Computed values

compound & case & method & remark & result \\
\hline
a shorted capacitor of tetragonal (P4mm) BaTiO3 (001) between Ag(001) electrodes & 17 cation planes thick, ending in BaO, fcc Ag strained to fit the film, abrupt single-domain model, at the interface that the polarization points away from & r2SCAN+rVV10 & not checked against measurements & areal number density of film O to electrode Ag contacts 6.4 per nm²; smallest interatomic separation between film-side O and electrode-side Ag 2.35 Å; average O–Ag contact length (O in the film, Ag in the electrode) 2.35 Å; areal number density of film Ba to electrode Ag contacts 31.8 per nm²; smallest interatomic separation between film-side Ba and electrode-side Ag 3.10 Å; average Ba–Ag contact length (Ba in the film, Ag in the electrode) 3.64 Å \\
short-circuited Ag(111)/Hf$_{0.5}$Zr$_{0.5}$O$_2$(001)/Ag(111) capacitor with a polar Pca2_1 film & 8 cation planes thick, ordered alloy, fcc Ag strained to fit the film, abrupt single-domain model, polarization counted from cubic fluorite, at the interface that the polarization points toward & r2SCAN+rVV10 & not checked against measurements & areal number density of film O to electrode Ag contacts 1.3 per nm²; smallest interatomic separation between film-side O and electrode-side Ag 2.46 Å; average O–Ag contact length (O in the film, Ag in the electrode) 2.46 Å; areal number density of film Zr to electrode Ag contacts 11.4 per nm²; smallest interatomic separation between film-side Zr and electrode-side Ag 2.94 Å; average Zr–Ag contact length (Zr in the film, Ag in the electrode) 3.25 Å \\
a shorted capacitor of polar (Pca21) ZrO2 (001) between Ag(111) electrodes & 8 cation planes thick, fcc Ag strained to fit the film, abrupt single-domain model, polarization counted from cubic fluorite, at the interface that the polarization points toward & r2SCAN+rVV10 & not checked against measurements; the electrode is strained by up to 5.3% & areal number density of film O to electrode Ag contacts 3.8 per nm²; smallest interatomic separation between film-side O and electrode-side Ag 2.47 Å; average O–Ag contact length (O in the film, Ag in the electrode) 2.49 Å; areal number density of film Zr to electrode Ag contacts 22.5 per nm²; smallest interatomic separation between film-side Zr and electrode-side Ag 2.96 Å; average Zr–Ag contact length (Zr in the film, Ag in the electrode) 3.28 Å \\